Calculated properties

The reaction FC6H4NH2* → FC6H4NH2 at a full inhibitor layer of FC6H4NH2 (bound by FC6H4NH2 + OH* → C6H5NF* + H2O; 3.3 per nm²) on amorphous HfO2 film surface with an areal OH density of 6.7/nm² (1.19 nm² cell) was studied in transition-state theory on optB88-vdW//r²SCAN+rVV10 (remark: r2SCAN+rVV10 missed its lab check on layers' densities and losses; one patch of a glass that a learned potential made; the saddle may be that of another motion), where its Arrhenius activation energy for the forward reaction (250 °C) equals 0.36 eV, its log10(kf/s⁻¹) at 250 °C equals 9.9 and its log10(k_−1/s⁻¹) for the reverse step at 250 °C equals 9.4. The reaction 2 SiC4H11O3* → Si2C4H13O6* + C4H9* at a full inhibitor layer of butyltrihydroxysilane (bound by Si(nBu)(OH)3 → SiC4H11O3* + ½ H2; 5.2 per nm²) on clean (110) facet of Mo (1.54 nm² cell) was studied in transition-state theory on rev-vdW-DF2//r²SCAN+rVV10 (remark: r2SCAN+rVV10 missed its lab check on layers' densities and losses; from a constrained structure, not a true saddle; with estimated vibrations), where its Arrhenius activation energy for the forward reaction (250 °C) equals 2.39 eV, its log10(kf/s⁻¹) at 250 °C equals -9.5 and its log₁₀ of the forward reaction rate per surface site (s⁻¹) at 250 °C, back reaction ignored equals -9.5. The reaction C3H4F3S* → C3H4F3* + S* at a full inhibitor layer of CF3C2H4SH (bound by CF3C2H4SH → C3H4SF3* + ½ H2; 6.1 per nm²) on bare W(110) (1.48 nm² cell) was studied in transition-state theory on rev-vdW-DF2//r²SCAN+rVV10 (remark: r2SCAN+rVV10 missed its lab check on layers' densities and losses; the top and products are at different molecules of the layer; with estimated vibrations), where its Arrhenius activation energy for the forward reaction (250 °C) equals 0.48 eV, its log10(kf/s⁻¹) at 250 °C equals 8.4 and its log₁₀ of the forward reaction rate per surface site (s⁻¹) at 250 °C, back reaction ignored equals 8.4. Within transition-state theory on rev-vdW-DF2//r²SCAN+rVV10, the reaction C7H15F3NSi* → CH2* + C6H13F3NSi* at a full inhibitor layer of (dimethylamino)dimethyl(3,3,3-trifluoropropyl)silane (bound by SiMe2(C2H4CF3)(NMe2) → SiC7H15NF3* + ½ H2; 1.9 per nm²) on bare Ru(0001) (1.57 nm² cell) (remark: r2SCAN+rVV10 missed its lab check on layers' densities and losses; with estimated vibrations) is found to have an Arrhenius activation energy for the forward reaction (250 °C) of 0.17 eV, a log10(kf/s⁻¹) at 250 °C of 11.0 and a log₁₀ of the forward reaction rate per surface site (s⁻¹) at 250 °C, back reaction ignored of 11.0.